In2Si5 [#166] was studied in PET-OMat-S (machine-learned potential) (remark: without LO-TO splitting), where its highest optical phonon frequency at Γ equals 334 1/cm.

VMoWReSe8 [#25] was studied in r2SCAN+D3(BJ), where its theoretical energy band gap equals 0.00 eV.

Ta2MoO8 [#35] (at 5 GPa) was studied in DFT-PBEsol, where its harmonic average of the effective mass of holes over crystal directions equals 2.344 m₀.

Within PBE0, Pb3CdS4 [#166] is found to have a theoretical lowest direct bandgap of 1.625 eV.

Sr2ScIn3O8 [#166] (in the Sr2In3GaO8 lattice) was studied in DFT-PBEsol (remark: doubtful), where its harmonic average of the effective mass of holes over crystal directions equals 2.029 m₀.

Within PET-MAD-S 1.6 (machine-learned potential), Rb2K2Zn2SiGe [#8] is found to have an average volume per atom of 32.8 Å3/atom.

Sc2Au2Ag3 [#12] (in the Sc2Au2Zn3 lattice) was studied in DFT-PBEsol, where its DOS within ~0.2 eV of EF equals 0.677 states/eV per atom.

SrFe2Se4 [I4/m] was studied in DFT-PBEsol, where its DOS within ~0.2 eV of EF equals 0.707 states/eV per atom, its spin polarization around the Fermi energy equals -20.05 % and its maximum spin magnetic moment on a single atom equals 0.446 Bohr magnetons.

Cd3Zn5S4Se4 [#156] was studied in DFT-PBEsol, where its CBM effective mass equals 0.11 m₀.

ZrPt7 [#225] (-3% [111] uniaxial strain) was studied in EAM (force field), where its E_strained − E_unstrained equals 5.773 meV atom⁻¹ and its tension-positive uniaxial stress equals -4.064 GPa.

Co3Cu5 [#99] was studied in DFT-PBEsol, where its magnetization M equals 0.60 Bohr magnetons per atom.

Within N12, TiSnTaS6 [#156] is found to have a DOS within ~0.2 eV of EF of 0.320 states/eV per atom.

Pd2Ge [#129] was studied in MS2, where its average volume per atom equals 15.2 Å3/atom.

Within PET-OMAD-S (machine-learned potential), Y2WMoGe2C [#8] (+1.5% [001] uniaxial strain) is found to have an E_strained − E_unstrained of 1.145 meV atom⁻¹ and a tension-positive uniaxial stress of 1.302 GPa.

AlB2-type tantalum diboride was studied in PBEsol+SOC, where its DOS within ~0.2 eV of EF equals 0.333 states/eV per atom and its avg. Fermi velocity vF equals 8.542 10⁵ m/s.

Y4Ag3Zn [#123] was studied in DFT-PBEsol, where its E_form equals -0.35 eV per atom.

Within PET-OMat-S (machine-learned potential), Zr2As2Te [Immm] (remark: without LO-TO splitting) is found to have a highest optical phonon frequency at Γ of 227 1/cm.

In2Al4N3Sb3 [#8] was studied in DFT (r2SCAN), where its density ρ equals 4.872 g/cm³, its average distance from each atom to its closest neighbor equals 2.200 Å, its unit-cell edge length a equals 16.58 Å, its cell length b equals 3.327 Å, its c-axis length equals 9.445 Å and its interaxial angle β in the conventional cell equals 103.0 deg.

Within DFT (r2SCAN), RuAsS [#4] is found to have an E_form of -0.61 eV per atom.

Within DFT-PBEsol, Y3GaO6 [#146] (remark: doubtful) is found to have a harmonic average of the effective mass of holes over crystal directions of 2.664 m₀.

Na2InAlSe4 [#82] was studied in DFT (r2SCAN) (remark: without LO-TO splitting), where its highest optical phonon frequency at Γ equals 364 1/cm.

SnIBr2 [#12] (under biaxial strain of -2% in the (001) plane) was studied in HSE06+D3, where its average volume per atom equals 45.3 Å3/atom.

Li2ZnBr2I2 [#1] (+1% [010] uniaxial strain) was studied in hybrid DFT (HSE06), where its unit-cell edge length a equals 5.931 Å, its cell length b equals 6.125 Å, its c-axis length equals 7.391 Å, its density ρ equals 3.654 g/cm³, its average distance from each atom to its closest neighbor equals 2.527 Å and its distance from bromine to the closest atom in its first coordination shell equals 2.456 Å.

Within HISS, Zr3PtNiAgAl3 [#174] is found to have a DOS within ~0.2 eV of EF of 0.379 states/eV per atom.